First-principles data

Within r2SCAN, Sm2B4O9 in P-1 (remark: 4f moments left out) is found to have a net magnetization of 0.00 μB/atom.

Within r2SCAN+rVV10, GaAlSe3 in Cc is found to have a V/N of 24.6 Å3/atom.